Simulation summary

1. Rh_i in a-SiBCN:H (8% H), charge 0, mean over cells: DFT (r2SCAN) (remark: the glass is a bond-switching model; the guest binds to a flaw of the glass in some cells; charge or spin leaves the guest in some cells) atoms-in-molecules charge of Rh in the pre-migration state -0.27 e, total magnetization at the starting point of the migration path 1 μB, d_min(Rh–X), X = any atom, migration initial state 2.02 Å, strain energy of the glass in the initial state of migration 0.95 eV